Q: What does PBEsol on rescaled r²SCAN geometries give for F trapped at a vacancy of V in VC (Fm-3m) (F next to 5 V and 10 C, host C displaced off the lattice sites) (remark: not checked against measurements; run without spin, though r2SCAN would give the crystal moments; the lone vacancy reconstructs, with host C displaced off the lattice sites)?
A: The Eb of interstitial F to the vacancy (no ZPE, Eb > 0 for attraction) is 3.29 eV and the energy released when the vacancy captures an interstitial F atom (positive if exothermic, with r²SCAN zero-point correction) is 3.29 eV.

Q: What does DFT (r2SCAN) give for F trapped at a vacancy of Si in hexagonal pentatitanium trisilicide (P6₃/mcm, No. 193) (F in 3-fold Ti coordination) (remark: not checked against measurements)?
A: The Eb of interstitial F to the vacancy (no ZPE, Eb > 0 for attraction) is 0.16 eV and the ZPE-corrected binding energy of interstitial fluorine to the vacancy (positive for attraction) is 0.15 eV.

Task: estimate the PBEsol on rescaled r²SCAN geometries result for F trapped at a vacancy of Si in NiSi2 (Fm-3m) (F next to 1 Si and 1 Ni) (remark: not checked against measurements).
Answer: Eb of interstitial F to the vacancy (no ZPE, Eb > 0 for attraction) 0.92 eV and energy released when the vacancy captures an interstitial F atom (positive if exothermic, with r²SCAN zero-point correction) 0.89 eV